Computed values

Task: estimate the r²SCAN+SOC result for the (010) surface of Mg2La3Au3Sn (Amm2) (6.5 Å film).
Answer: vacuum work function 2.9 eV

Q: What does MS2 give for TaVN (Cm)?
A: The N(E) within ~0.4 eV of E_F is 0.506 states/eV per atom.

Task: estimate the GGA-PBEsol result for As replacing S (As_S) (site 1 of 5) in Cd5ZnS5Se (Cm) (6.67% As) (remark: doubtful: the moment doesn't fit the electron count, so bands are partly filled on this k-mesh).
Answer: total spin magnetic moment of the cell 0.512 μ_B and max. atomic spin moment m_s 0.123 μ_B

Q: What does TM give for a neutral missing Si atom (v_Si) (site 4 of 4) in Ti4RuNi3Si4 (Pm) (24-atom cell, from the pure elements) (remark: doubtful: it includes the strain energy of another functional's geometry)?
A: The ΔE_f is 4.1 eV.

Task: estimate the GGA-PBEsol result for LaNb2O6 (C2/m).
Answer: N(E) within ~0.2 eV of E_F 0.087 states/eV per atom

Q: What does DFT-LDA give for the (100) facet of LaNi2BiAs (P4/nmm) (4.4 Å film) (remark: doubtful: the cells may differ in a second way, such as a distortion that only some of them made, so their differences needn't come from the stated change)?
A: The N(E) within ~0.2 eV of E_F is 0.726 states/eV per atom.

Task: estimate the HSE result for Pb substituting for Sb in SbTeSe (C2/m) (1 in 12).
Answer: substitution energy 0.2 eV

Task: estimate the r²SCAN result for Rb2CN2 (C2/m).
Answer: a 6.082 Å, unit-cell edge length b 5.988 Å and unit-cell edge length c 5.979 Å

Q: What does r²SCAN give for N replacing O (N_O) in LuSb2O4Cl (P4/mmm) (1 in 16) (remark: doubtful: the moment doesn't fit the electron count, so bands are partly filled on this k-mesh)?
A: The total spin magnetic moment of the cell is 0.691 μ_B and the max. atomic spin moment m_s is 0.152 μ_B.

Q: What does HSE give for the (110) facet of YPtGa4 (Cmcm) (4.1 Å film) (remark: doubtful: it includes the strain energy of another functional's geometry)?
A: The specific surface energy is 1.2 J/m^2.

Task: estimate the DFT-LDA result for SrCa4Bi2O2 (Pmm2) (remark: doubtful: it includes the strain energy of another functional's geometry).
Answer: E_f -1.9 eV atom⁻¹